We ran a fit to the RPA's screening (on r2SCAN's bands) on NaLu2AuO4 in R-3m and found that its inverse range of the dielectric screening is 1.38 Å⁻¹.